Simulation summary

## aluminum nitride, N-Si pair (Nᵢ–Si(Al)), charge -1, spin 1/2, about C1 symmetry, nucleus: Al with 4 N at 1.86 to 1.90 Å, 4.98 Å from the atom with the most spin
r2SCAN on HSE06 geometries results
remark: this charge is never the stable one
aluminum-27 nuclear quadrupole coupling eQV_zz/h: 2.75 MHz
net unpaired spin inside the atomic Voronoi polyhedron: 0.007 electrons